compound; system; functional; remark; result
amorphous In-Zn oxide (In:Zn = 2:1); "O atom (bonded to 1 In and 3 Zn; 3.73 Å from the defect) at interstitial H (charge -1; as a hydroxyl; nearest metals Zn at 2.3 Å, Zn at 2.5 Å, In at 2.7 Å, In at 2.9 Å and In at 2.9 Å)"; r2SCAN; "such values missed their lab check; a learned potential made the glass; it may ionize in a larger cell; metals trap two of the electrons, and in HSE06 such forms are almost never as stable as charge +1; includes a lasting rearrangement of the glass"; "quadrupole coupling C_Q of ¹⁷O -1.35 MHz; field-gradient asymmetry η 0.34"
amorphous oxide of In and Ga in the atomic ratio 1:1; "O atom (bonded to 4 In; 2.99 Å from the defect) at an O vacancy holding one H (charge +1; as H on metal; the missing O was bonded to 3 In and 1 Ga; nearest metals Ga at 1.8 Å, In at 2.3 Å, In at 2.4 Å, Ga at 3.2 Å and In at 3.3 Å)"; LAK on r2SCAN geometries; "such values missed their lab check; a learned potential made the glass"; quadrupole coupling C_Q of ¹⁷O 4.11 MHz
amorphous oxide of Ga and Zn in the atomic ratio 1:2; "O atom (of a hydroxyl; neighbours Ga at 1.85 Å (which has 4 O), Zn at 1.97 Å (4 O); H at 1.010 Å; 1.01 Å from the defect) at interstitial H (charge -1; as a hydroxyl; nearest metals Zn at 2.4 Å, Ga at 2.4 Å, Zn at 2.4 Å, Zn at 2.7 Å and Zn at 2.7 Å)"; r2SCAN; "such values missed their lab check; a learned potential made the glass; metals trap two of the electrons, and in HSE06 such forms are almost never as stable as charge +1"; "quadrupole coupling C_Q of ¹⁷O 5.22 MHz; field-gradient asymmetry η 0.66"
glassy InGaZnO4; "O atom (bonded to 2 In and 2 Zn; 3.34 Å from the defect) at an O vacancy (charge +2; the missing O was bonded to 1 In, 1 Ga and 1 Zn; nearest metals In at 1.7 Å, Zn at 2.1 Å, Zn at 3.0 Å, Ga at 3.1 Å and Ga at 3.4 Å)"; HSE06 on r2SCAN geometries; "such values missed their lab check; a learned potential made the glass; includes a lasting rearrangement of the glass"; quadrupole coupling C_Q of ¹⁷O 3.28 MHz
amorphous mixed oxide of indium, gallium and zinc in the atomic proportions 5:1:3; O atom (bonded to 1 Ga and 2 Zn at 1.84 to 1.98 Å), quenched structure 4, no defects; HSE06 on r2SCAN geometries; "such values missed their lab check; a learned potential made the glass"; quadrupole coupling C_Q of ¹⁷O 4.65 MHz
amorphous mixed oxide of indium, gallium and zinc in the atomic proportions 2:1:1; O atom (bonded to 2 In and 1 Zn at 1.92 to 2.13 Å), quenched structure 2, no defects; r2SCAN with semicore states; "such values missed their lab check; a learned potential made the glass"; quadrupole coupling C_Q of ¹⁷O 6.20 MHz
amorphous mixed oxide of indium, gallium and zinc in the atomic proportions 5:1:6; "O atom (of a hydroxyl; neighbours Zn at 1.96 Å (which has 4 O), Zn at 2.03 Å (5 O), In at 2.25 Å (5 O); H at 1.040 Å; 1.04 Å from the defect) at an O vacancy holding two H (charge +2; as one H on metal and a hydroxyl; the missing O was bonded to 1 In and 3 Zn; nearest metals Zn at 1.8 Å, In at 2.0 Å, Zn at 2.4 Å, Zn at 2.4 Å and In at 3.6 Å)"; r2SCAN; "such values missed their lab check; a learned potential made the glass; includes a lasting rearrangement of the glass"; "quadrupole coupling C_Q of ¹⁷O -2.70 MHz; field-gradient asymmetry η 0.82"
amorphous oxide of In and Zn in the atomic ratio 1:3; "O atom (bonded to 2 In and 2 Zn; 3.07 Å from the defect) at an O vacancy (charge +2; the missing O was bonded to 2 In and 2 Zn; nearest metals In at 2.1 Å, Zn at 2.6 Å, Zn at 2.6 Å, In at 2.7 Å and Zn at 3.2 Å)"; LAK on r2SCAN geometries; "such values missed their lab check; a learned potential made the glass; includes a lasting rearrangement of the glass"; quadrupole coupling C_Q of ¹⁷O 1.08 MHz
amorphous mixed oxide of indium, gallium and zinc in the atomic proportions 1:4:1; "O atom (bonded to 1 In and 2 Ga; 2.59 Å from the defect) at an O vacancy holding one H (charge -1; as H on metal; the missing O was bonded to 1 In and 2 Ga; nearest metals Ga at 1.4 Å, In at 1.9 Å, Ga at 2.1 Å, In at 3.4 Å and Ga at 3.5 Å)"; LAK on r2SCAN geometries; "such values missed their lab check; a learned potential made the glass; metals trap two of the electrons, and in HSE06 such forms are almost never as stable as charge +1"; quadrupole coupling C_Q of ¹⁷O 4.96 MHz
amorphous oxide of In and Ga in the atomic ratio 2:1; "O atom (bonded to 2 In and 1 Ga; 3.82 Å from the defect) at an O vacancy (charge 0; the missing O was bonded to 1 In and 2 Ga; nearest metals In at 1.7 Å, Ga at 1.8 Å, Ga at 2.5 Å, Ga at 3.3 Å and In at 3.4 Å)"; HSE06 on r2SCAN geometries; "such values missed their lab check; a learned potential made the glass; includes a lasting rearrangement of the glass"; quadrupole coupling C_Q of ¹⁷O 5.80 MHz
amorphous In-Ga-Zn oxide (In:Ga:Zn = 1:1:2); "O atom (bonded to 1 In, 1 Ga and 2 Zn; 2.81 Å from the defect) at an O vacancy holding two H (charge +2; as one H on metal and a hydroxyl; the missing O was bonded to 3 In and 1 Zn; nearest metals Zn at 1.9 Å, In at 2.0 Å, In at 2.3 Å, In at 2.9 Å and Zn at 3.7 Å)"; LAK on r2SCAN geometries; "such values missed their lab check; a learned potential made the glass"; quadrupole coupling C_Q of ¹⁷O -2.16 MHz
amorphous mixed oxide of indium, gallium and zinc in the atomic proportions 3:2:1; "O atom (bonded to 2 In and 1 Ga; to 3 In and 1 Ga without the defect; 2.65 Å from the defect) at an O vacancy (charge +2; the missing O was bonded to 3 In and 1 Ga; nearest metals Ga at 2.1 Å, In at 2.3 Å, In at 2.4 Å, In at 2.8 Å and Zn at 2.9 Å)"; r2SCAN; "such values missed their lab check; a learned potential made the glass; includes a lasting rearrangement of the glass"; "quadrupole coupling C_Q of ¹⁷O 4.96 MHz; field-gradient asymmetry η 0.70"
amorphous oxide of In and Ga in the atomic ratio 1:5; "O atom (bonded to 1 In and 2 Ga; 3.88 Å from the defect) at interstitial H (charge -1; as a hydroxyl; nearest metals Ga at 2.5 Å, In at 2.6 Å, Ga at 2.7 Å, Ga at 3.0 Å and Ga at 3.1 Å)"; LAK on r2SCAN geometries; "such values missed their lab check; a learned potential made the glass; metals trap two of the electrons, and in HSE06 such forms are almost never as stable as charge +1"; quadrupole coupling C_Q of ¹⁷O 5.91 MHz
amorphous mixed oxide of indium, gallium and zinc in the atomic proportions 4:1:1; "O atom (bonded to 2 In and 2 Ga; 2.97 Å from the defect) at an O vacancy (charge +2; the missing O was bonded to 3 In and 1 Ga; nearest metals Ga at 2.1 Å, In at 2.5 Å, In at 2.5 Å, In at 2.6 Å and Zn at 2.8 Å)"; LAK on r2SCAN geometries; "such values missed their lab check; a learned potential made the glass"; quadrupole coupling C_Q of ¹⁷O -3.26 MHz
glassy Ga2O3; "O atom (bonded to 3 Ga; 2.65 Å from the defect) (the highest in coupling of 3 such) at an O vacancy holding two H (charge +2; as one H on metal and a hydroxyl; the missing O was bonded to 3 Ga; nearest metals Ga at 1.8 Å, Ga at 1.9 Å, Ga at 2.4 Å, Ga at 3.1 Å and Ga at 3.5 Å)"; HSE06 on r2SCAN geometries; "such values missed their lab check; a learned potential made the glass"; quadrupole coupling C_Q of ¹⁷O 5.30 MHz
amorphous mixed oxide of indium, gallium and zinc in the atomic proportions 3:1:2; "O atom (bonded to 3 In; 2.15 Å from the defect) at an O vacancy (charge +2; the missing O was bonded to 1 In and 2 Zn; nearest metals Zn at 2.2 Å, In at 2.6 Å, Zn at 2.9 Å, Zn at 3.2 Å and In at 3.2 Å)"; r2SCAN; "such values missed their lab check; a learned potential made the glass"; "quadrupole coupling C_Q of ¹⁷O 4.56 MHz; field-gradient asymmetry η 0.83"
amorphous oxide of In and Ga in the atomic ratio 3:1; "O atom (bonded to 2 In and 1 Ga; to 3 In and 1 Ga without the defect; 2.83 Å from the defect) at interstitial H (charge -1; as H on metal; nearest metals In at 1.9 Å, In at 2.0 Å, Ga at 2.8 Å, Ga at 3.2 Å and In at 3.4 Å)"; r2SCAN; "such values missed their lab check; a learned potential made the glass; usually not the lowest form at this charge"; "quadrupole coupling C_Q of ¹⁷O 5.42 MHz; field-gradient asymmetry η 0.30"
amorphous mixed oxide of indium, gallium and zinc in the atomic proportions 1:3:2; "O atom (bonded to 3 Ga; 2.78 Å from the defect) at an O vacancy holding one H (charge -1; as H on metal; the missing O was bonded to 3 Ga; nearest metals Ga at 1.6 Å, Ga at 1.8 Å, Ga at 2.1 Å, Ga at 3.4 Å and Ga at 3.6 Å)"; HSE06 on r2SCAN geometries; "such values missed their lab check; a learned potential made the glass; metals trap two of the electrons, and in HSE06 such forms are almost never as stable as charge +1"; quadrupole coupling C_Q of ¹⁷O 4.89 MHz
amorphous In-Ga-Zn oxide (In:Ga:Zn = 2:2:1); "O atom (bonded to 1 In and 2 Ga; 3.61 Å from the defect) at interstitial H (charge -1; as H on metal; nearest metals Ga at 1.7 Å, Zn at 1.7 Å, In at 3.0 Å, Ga at 3.0 Å and In at 3.2 Å)"; LAK on r2SCAN geometries; "such values missed their lab check; a learned potential made the glass; usually not the lowest form at this charge; includes a lasting rearrangement of the glass; the sign means little, as η is near 1"; quadrupole coupling C_Q of ¹⁷O 3.03 MHz
amorphous mixed oxide of indium, gallium and zinc in the atomic proportions 1:2:1; "O atom (bonded to 2 Ga and 1 Zn; 2.76 Å from the defect) at interstitial H (charge +1; as a hydroxyl; nearest metals Ga at 2.4 Å, Zn at 2.7 Å, In at 2.7 Å, Ga at 2.8 Å and In at 3.0 Å)"; HSE06 on r2SCAN geometries; "such values missed their lab check; a learned potential made the glass"; quadrupole coupling C_Q of ¹⁷O 6.10 MHz
amorphous mixed oxide of indium, gallium and zinc in the atomic proportions 2:1:2; "O atom (bonded to 3 In; 3.74 Å from the defect) at an O vacancy (charge +2; the missing O was bonded to 2 In and 2 Zn; nearest metals Zn at 1.8 Å, In at 2.3 Å, Zn at 2.9 Å, In at 2.9 Å and Zn at 3.2 Å)"; HSE06 on r2SCAN geometries; "such values missed their lab check; a learned potential made the glass"; quadrupole coupling C_Q of ¹⁷O 5.80 MHz
amorphous In-Ga-Zn oxide (In:Ga:Zn = 1:1:4); "O atom (bonded to 4 Zn; 3.24 Å from the defect) at an O vacancy (charge 0; the missing O was bonded to 4 Zn; nearest metals Zn at 1.7 Å, Zn at 1.8 Å, Zn at 2.0 Å, Zn at 2.1 Å and Zn at 2.8 Å)"; LAK on r2SCAN geometries; "such values missed their lab check; a learned potential made the glass"; quadrupole coupling C_Q of ¹⁷O -1.42 MHz
amorphous mixed oxide of indium, gallium and zinc in the atomic proportions 10:1:1; "O atom (bonded to 2 In, 1 Ga and 1 Zn; 3.81 Å from the defect) at interstitial H (charge -1; as a hydroxyl; nearest metals Zn at 2.5 Å, In at 2.6 Å, In at 2.7 Å, In at 3.4 Å and In at 3.6 Å)"; LAK on r2SCAN geometries; "such values missed their lab check; a learned potential made the glass; it may ionize in a larger cell; metals trap two of the electrons, and in HSE06 such forms are almost never as stable as charge +1; includes a lasting rearrangement of the glass"; quadrupole coupling C_Q of ¹⁷O 2.55 MHz
glassy In2O3; O atom (bonded to 4 In at 2.15 to 2.32 Å), quenched structure 1, no defects; HSE06 on r2SCAN geometries; "such values missed their lab check; a learned potential made the glass; the sign means little, as η is near 1"; quadrupole coupling C_Q of ¹⁷O -1.45 MHz